First-principles data

Formula & Symmetry & System & Theory & Remark & Result & measured \\
\hline
ordered In₀.₅Ga₀.₅P₀.₅As₀.₅ & Pmm2 & - & PBE & - & heat of formation -0.29 eV atom⁻¹ & - \\
Ga₇P₄Sb₃ & Cm & - & PET-MAD-S 1.6 (machine-learned potential) & without LO-TO splitting & highest optical phonon frequency at Γ 358 cm⁻¹ & - \\
ordered Mg₀.₅Zn₀.₅HfO₃ & R3 & - & GW (G0W0 from PBEsol) & - & calculated lowest direct band-gap energy E_dir 6.473 eV & - \\
orthorhombic silicon(IV) selenide & - & -1.5% (001) biaxial strain & HSE06@PBE & - & calculated electronic band gap 2.49 eV & unstrained SiSe2 (phase not stated): band gap 2.4 eV \\
ordered GeS₀.₅Se₀.₅ & Pmn2₁ & -1.5% (010) biaxial strain & rev-vdW-DF2 & doubtful & directional harmonic mean hole mass ⟨1/mh*⟩⁻¹ 0.383 m₀ & - \\
Sn₂Si₆C₅Ge₃ & P3m1 & - & LDA & - & N(E) within ~0.4 eV of EF 0.170 states/eV per atom & - \\
Ga₂InP₂Sb & Imm2 & - & PET-OMat-S (machine-learned potential) & - & lowest zone-center optical phonon frequency (negative if imaginary) 52.97 cm⁻¹ & - \\
ordered CdS₀.₂₅Se₀.₂₅Te₀.₅ & Cm & - & PBEsol & - & heat of formation -0.45 eV atom⁻¹ & - \\
Ru₃CaSr₂O₉ & P4/mmm & - & HSE03 & - & magnetic moment per atom 0.41 μB per atom & - \\
Ni₄Pt₂CoMn & Pmm2 & - & PBE & - & N(E) within ~0.2 eV of EF 1.139 states/eV per atom; spin polarisation in the vicinity of the Fermi level -61.01 %; highest spin magnetic moment among all atomic sites 3.575 Bohr magnetons & - \\
hafnium(III) nitride & P6₃/mmc & - & PBE & - & lowest zone-center optical phonon frequency (negative if imaginary) 123.9 cm⁻¹ & - \\
TiTaRuCo & F-43m & at 2 GPa & PBE & - & a 6.156 Å; D_calc 11.07 g/cm^3; average distance from each atom to its closest neighbor 2.666 Å; average nearest-neighbor distance at the 8-coordinate Co site 2.666 Å & - \\